DFT results

Compound; Case; Theory; Remark; Ionisation energy (mean of both faces) [eV]; Electron affinity (mean of both faces) [eV]; Theoretical band gap (counting any surface states) [eV]
unsupported 6-cation-layer slab model of the rutile (P42/mnm) SnO₂ (110) surface; 2×1 in-plane supercell, unpassivated; r²SCAN+rVV10; "not checked against measurements; the k-mesh can miss a band edge"; 7.77; 6.42; 1.4